When a Zr interstitial defect in silicon (Si) (charge +1, spin 3/2, about Td symmetry, nucleus: Si with 4 Si at 2.34 to 2.36 Å, 4.54 Å from the atom with the most spin, mean of 12 alike) is calculated with HSE06 hybrid DFT (remark: the isotropic part lacks core polarization), the ²⁹Si isotropic hyperfine coupling constant is -4.05 MHz and the ²⁹Si anisotropic HFCC A_aniso (A∥ = A_iso + 2A_aniso) is -0.10 MHz.
We ran HSE06 hybrid DFT on a vacant Si site in 3C-silicon carbide (space group #216) (3C polytype, charge +1, spin 1/2, about C2v symmetry, nucleus: Si with 4 C at 1.87 to 1.90 Å, 3.72 Å from the atom with the most spin, mean of 2 alike) (remark: a lower, rearranged state exists; the state is in doubt; may be spin-contaminated; the isotropic part lacks core polarization) and found that its ²⁹Si isotropic hyperfine coupling constant is -10.6 MHz and its ²⁹Si anisotropic HFCC A_aniso (A∥ = A_iso + 2A_aniso) is -1.23 MHz.
When a vacant Hf site adjacent to Si at the Hf position in m-hafnium oxide (charge -3, spin 1/2, about C1 symmetry, nucleus: Si with 4 O at 1.58 to 1.72 Å and 1 Hf at 2.84 Å, part of the defect, 3.41 Å from the atom with the most spin) is calculated with DD-PBE0 on HSE06 geometries (remark: the isotropic part lacks core polarization), the ²⁹Si isotropic hyperfine coupling constant is 0.43 MHz and the ²⁹Si anisotropic HFCC A_aniso (A∥ = A_iso + 2A_aniso) is -0.37 MHz.
When a Fe interstitial defect in β-silicon nitride (charge -2, spin 1, about Cs symmetry, nucleus: Si with 4 N at 1.80 to 1.82 Å and 1 Fe at 2.42 Å, 2.42 Å from the atom with the most spin) is calculated with r2SCAN on HSE06 geometries (remark: the isotropic part lacks core polarization), the ²⁹Si isotropic hyperfine coupling constant is 35.9 MHz and the ²⁹Si anisotropic HFCC A_aniso (A∥ = A_iso + 2A_aniso) is 1.47 MHz.
We ran HSE06 hybrid DFT on Zn at the Si position in quartz (silica) (space group #154) (charge -1, spin 1/2, about C2 symmetry, nucleus: Si with 4 O at 1.58 to 1.63 Å, 1.58 Å from the atom with the most spin, mean of 2 alike) (remark: the isotropic part lacks core polarization) and found that its ²⁹Si isotropic hyperfine coupling constant is 11.0 MHz and its ²⁹Si anisotropic HFCC A_aniso (A∥ = A_iso + 2A_aniso) is -0.70 MHz.
When a H interstitial defect adjacent to C at the Si position in zinc-blende SiGe (space group #216) (an ordered alloy, charge 0, spin 1/2, about C3v symmetry, nucleus: Si with 4 Ge at 2.35 to 2.40 Å, 2.35 Å from the atom with the most spin, mean of 3 alike) is calculated with HSE06 hybrid DFT (remark: the isotropic part lacks core polarization), the ²⁹Si isotropic hyperfine coupling constant is 14.6 MHz and the ²⁹Si anisotropic HFCC A_aniso (A∥ = A_iso + 2A_aniso) is 0.75 MHz.